Calculated properties

single gas-phase pair of neutral Os and Tl atoms, lowest electronic state found, head-on collision, by centre-of-mass energy by scalar-relativistic Hartree-Fock (remark: not checked against measurements; lacks spin-orbit coupling, which matters here) => apsis of the collision at 1 eV 2.320 Å, apsis of the collision at 3 eV 2.148 Å, apsis of the collision at 10 eV 1.883 Å, apsis of the collision at 30 eV 1.611 Å, apsis of the collision at 100 eV 1.301 Å